Relaxed structures from a DFT study of Al(CH3CH(CH2)CH3)2 adsorbed on Al-terminated D023-ZrAl3(110)

They can include metastable forms and reference structures, such as a clean host or a free molecule. Learned potentials proposed many of the starting structures, and made any amorphous part.

A slab (Al67C8H18Zr18), relaxed in rev-vdW-DF2 with the first 48 atoms held:
111
Lattice="12.1265 0 0 -0.2084 12.1247 0 0 0 27.5" pbc="T T F"
Al 6.063 0 6
Al 0.993 1.01 6
Al 8.05 2.021 6
Al 2.979 3.031 6
Al 10.036 4.042 6
Al 4.966 5.052 6
Al -0.104 6.062 6
Al 6.952 7.073 6
Al 1.882 8.083 6
Al 8.938 9.094 6
Al 3.869 10.104 6
Al 10.925 11.114 6
Al 3.529 0.505 7.417
Zr 10.662 1.439 7.417
Zr 5.437 2.602 7.417
Al 0.444 3.537 7.417
Al 7.502 4.546 7.417
Zr 2.508 5.481 7.417
Zr 9.41 6.644 7.417
Al 4.416 7.579 7.417
Al 11.474 8.588 7.417
Zr 6.481 9.523 7.417
Zr 1.256 10.685 7.417
Al 8.389 11.62 7.417
Al 6.063 0 8.834
Al 0.993 1.01 8.834
Al 8.05 2.021 8.834
Al 2.979 3.031 8.834
Al 10.036 4.042 8.834
Al 4.966 5.052 8.834
Al -0.104 6.062 8.834
Al 6.952 7.073 8.834
Al 1.882 8.083 8.834
Al 8.938 9.094 8.834
Al 3.869 10.104 8.834
Al 10.925 11.114 8.834
Zr 3.451 0.581 10.25
Al 10.584 1.516 10.25
Al 5.515 2.525 10.25
Zr 0.522 3.46 10.25
Zr 7.423 4.623 10.25
Al 2.43 5.558 10.25
Al 9.488 6.567 10.25
Zr 4.495 7.502 10.25
Zr 11.396 8.665 10.25
Al 6.403 9.599 10.25
Al 1.334 10.608 10.25
Zr 8.467 11.543 10.25
Al 8.051 2.017 11.584
Al 10.035 4.045 11.581
Al 12.018 6.052 11.614
Al 1.877 8.084 11.564
Al 3.87 10.108 11.587
Al 5.854 12.122 11.587
Al 1.006 1.027 11.727
Al 2.962 3.021 11.724
Al 4.977 5.067 11.718
Al 6.942 7.065 11.707
Al 8.965 9.114 11.746
Al 10.914 11.104 11.72
Zr 9.422 6.619 13.049
Zr 1.268 10.686 13.047
Zr 10.653 1.442 13.062
Zr 5.44 2.591 13.051
Zr 2.502 5.501 13.05
Zr 6.487 9.519 13.067
Al 11.453 8.623 13.323
Al 3.462 0.575 13.423
Al 0.486 3.51 13.43
Al 7.416 4.607 13.375
Al 4.48 7.523 13.389
Al 8.463 11.552 13.414
Al 8.039 2.013 14.234
Al 10.001 4.008 14.216
Al 1.929 8.107 14.197
Al 3.879 10.116 14.24
Al 5.857 12.123 14.242
Al -0.041 6.101 14.376
Al 4.964 5.062 14.544
Al 6.923 7.084 14.523
Al 0.999 1.025 14.556
Al 2.961 3.035 14.553
Al 8.962 9.077 14.598
Al 10.919 11.071 14.558
Al 9.908 6.49 15.855
H 0.629 5.596 16.37
H 0.785 8.205 16.437
H 7.71 4.481 16.499
C 11.93 6.292 16.651
H 9.997 3.689 17.181
C 0.441 7.551 17.269
H 11.443 5.692 17.447
C 8.71 6.166 17.425
H 7.891 6.91 17.354
C 8.099 4.753 17.504
H 2.421 6.662 17.504
H 10.695 8.68 17.469
H 8.726 2.697 17.92
C 9.152 3.713 17.893
C 1.671 7.197 18.109
C 11.566 8.378 18.077
H 6.129 5.417 18.17
H 9.229 6.393 18.376
H 6.461 3.697 18.502
C 6.912 4.703 18.471
H 2.148 8.1 18.521
H -0.092 9.301 18.452
H 9.565 3.935 18.892
H 11.194 7.809 18.945
H 1.39 6.545 18.952
H 7.232 4.965 19.492

A slab (Al67C8H18Zr18), relaxed in rev-vdW-DF2 with the first 48 atoms held:
111
Lattice="12.1265 0 0 -0.2084 12.1247 0 0 0 27.5" pbc="T T F"
Al 6.063 0 6
Al 0.993 1.01 6
Al 8.05 2.021 6
Al 2.979 3.031 6
Al 10.036 4.042 6
Al 4.966 5.052 6
Al -0.104 6.062 6
Al 6.952 7.073 6
Al 1.882 8.083 6
Al 8.938 9.094 6
Al 3.869 10.104 6
Al 10.925 11.114 6
Al 3.529 0.505 7.417
Zr 10.662 1.439 7.417
Zr 5.437 2.602 7.417
Al 0.444 3.537 7.417
Al 7.502 4.546 7.417
Zr 2.508 5.481 7.417
Zr 9.41 6.644 7.417
Al 4.416 7.579 7.417
Al 11.474 8.588 7.417
Zr 6.481 9.523 7.417
Zr 1.256 10.685 7.417
Al 8.389 11.62 7.417
Al 6.063 0 8.834
Al 0.993 1.01 8.834
Al 8.05 2.021 8.834
Al 2.979 3.031 8.834
Al 10.036 4.042 8.834
Al 4.966 5.052 8.834
Al -0.104 6.062 8.834
Al 6.952 7.073 8.834
Al 1.882 8.083 8.834
Al 8.938 9.094 8.834
Al 3.869 10.104 8.834
Al 10.925 11.114 8.834
Zr 3.451 0.581 10.25
Al 10.584 1.516 10.25
Al 5.515 2.525 10.25
Zr 0.522 3.46 10.25
Zr 7.423 4.623 10.25
Al 2.43 5.558 10.25
Al 9.488 6.567 10.25
Zr 4.495 7.502 10.25
Zr 11.396 8.665 10.25
Al 6.403 9.599 10.25
Al 1.334 10.608 10.25
Zr 8.467 11.543 10.25
Al 8.049 2.02 11.586
Al 10.035 4.046 11.589
Al -0.1 6.067 11.599
Al 1.87 8.078 11.565
Al 3.871 10.095 11.581
Al 5.857 12.123 11.588
Al 1.003 1.022 11.711
Al 2.976 3.027 11.695
Al 4.986 5.075 11.741
Al 6.943 7.061 11.722
Al 8.953 9.106 11.727
Al 10.909 11.098 11.722
Zr 10.65 1.445 13.05
Zr 1.268 10.676 13.045
Zr 5.443 2.596 13.055
Zr 2.492 5.498 13.062
Zr 9.416 6.635 13.064
Zr 6.479 9.531 13.052
Al 3.474 0.557 13.409
Al 0.507 3.464 13.386
Al 7.439 4.609 13.414
Al 4.484 7.528 13.352
Al 11.422 8.641 13.419
Al 8.456 11.556 13.418
Al 6.069 0.002 14.242
Al 8.046 2.02 14.242
Al 10.034 4.034 14.245
Al 1.906 8.116 14.21
Al 3.881 10.115 14.228
Al 11.997 6.041 14.252
Al 0.993 1.005 14.516
Al 3.003 3.014 14.503
Al 4.966 5.05 14.585
Al 6.924 7.061 14.557
Al 8.951 9.103 14.557
Al 10.92 11.101 14.551
Al 2.384 5.787 16.025
H 1.372 8.848 16.423
H 3.752 7.949 16.638
H 3.095 2.782 16.694
H 0.781 3.859 16.741
C 2.885 7.431 17.092
C 1.657 4.334 17.222
C 1.771 8.456 17.389
H 0.121 7.019 17.519
C 2.662 3.243 17.628
H 3.115 10.165 17.581
H 1.188 1.643 17.779
H 4.397 4.568 17.807
H 1.28 4.815 18.145
H 3.252 7.032 18.06
C 0.582 7.825 18.115
C 2.304 9.675 18.145
H 11.926 8.572 18.322
H 1.512 10.422 18.319
C 2.001 2.086 18.377
C 3.852 3.812 18.399
H 2.723 1.289 18.618
H 4.569 3.025 18.675
H 0.9 7.388 19.076
H 2.713 9.372 19.124
H 1.559 2.448 19.32
H 3.506 4.303 19.324

A slab (Al67C8H18Zr18), relaxed in rev-vdW-DF2 with the first 48 atoms held:
111
Lattice="12.1265 0 0 -0.2084 12.1247 0 0 0 27.5" pbc="T T F"
Al 6.063 0 6
Al 0.993 1.01 6
Al 8.05 2.021 6
Al 2.979 3.031 6
Al 10.036 4.042 6
Al 4.966 5.052 6
Al -0.104 6.062 6
Al 6.952 7.073 6
Al 1.882 8.083 6
Al 8.938 9.094 6
Al 3.869 10.104 6
Al 10.925 11.114 6
Al 3.529 0.505 7.417
Zr 10.662 1.439 7.417
Zr 5.437 2.602 7.417
Al 0.444 3.537 7.417
Al 7.502 4.546 7.417
Zr 2.508 5.481 7.417
Zr 9.41 6.644 7.417
Al 4.416 7.579 7.417
Al 11.474 8.588 7.417
Zr 6.481 9.523 7.417
Zr 1.256 10.685 7.417
Al 8.389 11.62 7.417
Al 6.063 0 8.834
Al 0.993 1.01 8.834
Al 8.05 2.021 8.834
Al 2.979 3.031 8.834
Al 10.036 4.042 8.834
Al 4.966 5.052 8.834
Al -0.104 6.062 8.834
Al 6.952 7.073 8.834
Al 1.882 8.083 8.834
Al 8.938 9.094 8.834
Al 3.869 10.104 8.834
Al 10.925 11.114 8.834
Zr 3.451 0.581 10.25
Al 10.584 1.516 10.25
Al 5.515 2.525 10.25
Zr 0.522 3.46 10.25
Zr 7.423 4.623 10.25
Al 2.43 5.558 10.25
Al 9.488 6.567 10.25
Zr 4.495 7.502 10.25
Zr 11.396 8.665 10.25
Al 6.403 9.599 10.25
Al 1.334 10.608 10.25
Zr 8.467 11.543 10.25
Al 8.05 2.016 11.564
Al 10.04 4.042 11.587
Al 12.02 6.061 11.586
Al 1.878 8.084 11.584
Al 3.871 10.104 11.581
Al 5.844 12.12 11.622
Al 1.009 1.023 11.726
Al 2.969 3.013 11.723
Al 4.979 5.064 11.717
Al 6.944 7.063 11.706
Al 8.957 9.118 11.742
Al 10.913 11.103 11.719
Zr 10.662 1.45 13.049
Zr 5.457 2.598 13.046
Zr 6.453 9.535 13.049
Zr 2.498 5.481 13.052
Zr 9.408 6.647 13.064
Zr 1.257 10.675 13.061
Al 8.421 11.6 13.335
Al 3.504 0.542 13.413
Al 0.516 3.468 13.423
Al 7.446 4.609 13.389
Al 4.479 7.49 13.378
Al 11.408 8.654 13.41
Al 8.073 2.07 14.2
Al 10.047 4.051 14.238
Al 12.02 6.061 14.241
Al 1.873 8.07 14.236
Al 3.824 10.062 14.217
Al 6.099 0.082 14.396
Al 4.978 5.048 14.543
Al 6.965 7.044 14.521
Al 1.011 1.014 14.555
Al 2.987 3.006 14.55
Al 8.925 9.107 14.586
Al 10.881 11.102 14.555
Al 6.26 10.013 15.827
H 5.359 0.724 16.38
H 7.837 1.311 16.54
C 5.939 12.096 16.607
H 5.898 7.863 17.077
H 8.555 11.19 17.085
C 7.313 0.693 17.306
H 3.537 9.995 17.258
H 5.399 11.485 17.359
C 6.119 8.88 17.466
H 3.419 8.252 17.581
H 7.137 8.806 17.895
C 8.144 11.85 17.87
H 6.109 2.395 17.951
C 3.674 9.224 18.037
H 9.201 0.272 18.309
C 6.803 1.656 18.381
C 5.106 9.199 18.576
H 7.707 11.216 18.659
H 2.942 9.427 18.833
H 7.634 2.202 18.854
H 5.335 10.202 18.989
H 6.265 1.105 19.17
H 4.992 7.179 19.38
C 5.222 8.198 19.733
H 6.241 8.186 20.147
H 4.522 8.44 20.548

A slab (Al67C8H18Zr18), relaxed in rev-vdW-DF2 with the first 48 atoms held:
111
Lattice="12.1265 0 0 -0.2084 12.1247 0 0 0 27.5" pbc="T T F"
Al 6.063 0 6
Al 0.993 1.01 6
Al 8.05 2.021 6
Al 2.979 3.031 6
Al 10.036 4.042 6
Al 4.966 5.052 6
Al -0.104 6.062 6
Al 6.952 7.073 6
Al 1.882 8.083 6
Al 8.938 9.094 6
Al 3.869 10.104 6
Al 10.925 11.114 6
Al 3.529 0.505 7.417
Zr 10.662 1.439 7.417
Zr 5.437 2.602 7.417
Al 0.444 3.537 7.417
Al 7.502 4.546 7.417
Zr 2.508 5.481 7.417
Zr 9.41 6.644 7.417
Al 4.416 7.579 7.417
Al 11.474 8.588 7.417
Zr 6.481 9.523 7.417
Zr 1.256 10.685 7.417
Al 8.389 11.62 7.417
Al 6.063 0 8.834
Al 0.993 1.01 8.834
Al 8.05 2.021 8.834
Al 2.979 3.031 8.834
Al 10.036 4.042 8.834
Al 4.966 5.052 8.834
Al -0.104 6.062 8.834
Al 6.952 7.073 8.834
Al 1.882 8.083 8.834
Al 8.938 9.094 8.834
Al 3.869 10.104 8.834
Al 10.925 11.114 8.834
Zr 3.451 0.581 10.25
Al 10.584 1.516 10.25
Al 5.515 2.525 10.25
Zr 0.522 3.46 10.25
Zr 7.423 4.623 10.25
Al 2.43 5.558 10.25
Al 9.488 6.567 10.25
Zr 4.495 7.502 10.25
Zr 11.396 8.665 10.25
Al 6.403 9.599 10.25
Al 1.334 10.608 10.25
Zr 8.467 11.543 10.25
Al 8.05 2.02 11.585
Al 10.031 4.041 11.587
Al 12.014 6.069 11.581
Al 1.888 8.09 11.572
Al 3.863 10.092 11.577
Al 5.847 12.115 11.587
Al 1.009 1.031 11.747
Al 2.987 3.035 11.673
Al 4.989 5.069 11.725
Al 6.939 7.057 11.725
Al 8.942 9.106 11.715
Al 10.905 11.096 11.747
Zr 5.457 2.588 13.046
Zr 2.493 5.493 13.045
Zr 10.651 1.438 13.053
Zr 9.413 6.632 13.055
Zr 6.464 9.525 13.055
Zr 1.264 10.66 13.056
Al 11.38 8.642 13.341
Al 8.398 11.576 13.327
Al 3.419 0.602 13.388
Al 0.53 3.431 13.412
Al 7.443 4.605 13.408
Al 4.483 7.52 13.411
Al 6.051 0.002 14.242
Al 8.059 2.022 14.241
Al 10.049 4.028 14.237
Al 12.01 6.037 14.235
Al 1.9 8.013 14.2
Al 3.886 10.134 14.216
Al 3.039 3.087 14.451
Al 8.94 9.118 14.545
Al 4.988 5.068 14.553
Al 6.94 7.056 14.554
Al 10.77 11.173 14.581
Al 0.889 0.967 14.818
Al 0.89 10.129 15.7
H 0.697 3.41 16.555
C 1.311 1.338 16.773
H 10.762 1.989 16.829
H 2.413 1.383 16.877
H 2.778 8.258 17.141
H 3.437 10.687 17.09
C 0.667 2.621 17.336
H 0.998 0.478 17.399
H 0.273 8.598 17.61
C 1.001 9.429 17.551
C 11.325 2.38 17.691
C 2.41 8.94 17.937
H 10.835 3.308 18.027
C 3.388 10.113 18.035
H 2.485 3.384 18.282
H 4.408 9.774 18.269
H 0.655 10.191 18.274
H 11.245 1.642 18.507
C 1.44 3.156 18.546
H 3.07 10.818 18.821
H 0.981 4.078 18.94
H 1.722 7.267 19.161
C 2.388 8.14 19.243
H 1.454 2.41 19.358
H 3.393 7.777 19.508
H 2.023 8.767 20.073

A slab (Al67C8H18Zr18), relaxed in rev-vdW-DF2 with the first 48 atoms held:
111
Lattice="12.1265 0 0 -0.2084 12.1247 0 0 0 27.5" pbc="T T F"
Al 6.063 0 6
Al 0.993 1.01 6
Al 8.05 2.021 6
Al 2.979 3.031 6
Al 10.036 4.042 6
Al 4.966 5.052 6
Al -0.104 6.062 6
Al 6.952 7.073 6
Al 1.882 8.083 6
Al 8.938 9.094 6
Al 3.869 10.104 6
Al 10.925 11.114 6
Al 3.529 0.505 7.417
Zr 10.662 1.439 7.417
Zr 5.437 2.602 7.417
Al 0.444 3.537 7.417
Al 7.502 4.546 7.417
Zr 2.508 5.481 7.417
Zr 9.41 6.644 7.417
Al 4.416 7.579 7.417
Al 11.474 8.588 7.417
Zr 6.481 9.523 7.417
Zr 1.256 10.685 7.417
Al 8.389 11.62 7.417
Al 6.063 0 8.834
Al 0.993 1.01 8.834
Al 8.05 2.021 8.834
Al 2.979 3.031 8.834
Al 10.036 4.042 8.834
Al 4.966 5.052 8.834
Al -0.104 6.062 8.834
Al 6.952 7.073 8.834
Al 1.882 8.083 8.834
Al 8.938 9.094 8.834
Al 3.869 10.104 8.834
Al 10.925 11.114 8.834
Zr 3.451 0.581 10.25
Al 10.584 1.516 10.25
Al 5.515 2.525 10.25
Zr 0.522 3.46 10.25
Zr 7.423 4.623 10.25
Al 2.43 5.558 10.25
Al 9.488 6.567 10.25
Zr 4.495 7.502 10.25
Zr 11.396 8.665 10.25
Al 6.403 9.599 10.25
Al 1.334 10.608 10.25
Zr 8.467 11.543 10.25
Al 6.066 0.009 11.585
Al 8.057 2.033 11.588
Al 10.028 4.034 11.577
Al -0.099 6.057 11.578
Al 1.888 8.085 11.59
Al 3.868 10.104 11.586
Al 1.013 1.03 11.743
Al 2.974 3.02 11.716
Al 4.977 5.066 11.724
Al 6.929 7.054 11.724
Al 8.93 9.089 11.671
Al 10.912 11.094 11.742
Zr 9.422 6.631 13.043
Zr 6.46 9.534 13.044
Zr 10.655 1.456 13.067
Zr 5.452 2.599 13.056
Zr 2.502 5.496 13.052
Zr 1.268 10.692 13.051
Al 3.511 0.554 13.345
Al 0.533 3.486 13.341
Al 7.437 4.604 13.414
Al 4.472 7.523 13.402
Al 11.39 8.687 13.394
Al 8.497 11.512 13.401
Al 8.02 1.994 14.232
Al 10.027 4.113 14.209
Al -0.092 6.088 14.228
Al 1.87 8.1 14.244
Al 3.858 10.106 14.242
Al 5.867 12.121 14.239
Al 2.973 3.009 14.542
Al 6.927 7.06 14.548
Al 8.884 9.032 14.462
Al 1.11 0.975 14.571
Al 4.973 5.071 14.55
Al 11.025 11.124 14.811
Al 10.808 1.856 15.732
H 9.221 9.289 16.613
H 8.366 11.664 16.602
H 0.487 4.076 16.655
C 10.927 10.619 16.782
H 11.733 9.865 16.859
H 10.195 4.45 17.225
C 9.627 10.042 17.351
H 11.254 11.463 17.419
C 8.549 11.107 17.537
C 10.639 2.37 17.641
C 0.159 4.295 17.686
H 9.62 2.061 17.942
C 10.835 3.873 17.925
H 0.299 5.374 17.857
H 7.592 10.666 17.855
H 11.335 1.779 18.265
H 8.865 11.829 18.308
H 0.836 3.753 18.368
H 10.576 8.434 18.481
C 9.853 9.248 18.641
H 8.914 8.809 19.015
C 10.393 4.234 19.347
H 10.257 9.91 19.424
H 9.338 3.971 19.515
H 10.511 5.312 19.539
H 11 3.689 20.089
